interstitial C near the interface of SiO2 on the polar faces of 4H-SiC (model 3), 1.5 Å into the 4H-SiC from interface 1, the Si face, (0001), of 4H-SiC against SiO2, bonded to 2 C + 1 Si at charge +2, bonded to 1 C + 3 Si at charge -2 / DFT-r2SCAN (remark: one site in one model; one charge is only metastable; its depth differs with its charge; the same calculation in HSE06 missed its lab check) / E_t − E_v (-1/-2), 4H-SiC: 2.66 eV